According to SCAN+rVV10, C_N (site 4 of 4) in Ti4Zr3N7 [R-3m] (14.3% C) has a density of electronic states g(E) within roughly 0.4 eV on either side of the Fermi level of 0.355 states/eV per atom.
According to rev-vdW-DF2, a 2D slab of InSn2SbTe5 [P21] (2 layers) (remark: doubtful: differences from other cells or methods may come from unequal k-meshes, smearings or other settings) has a CBM effective mass of 0.23 m_e.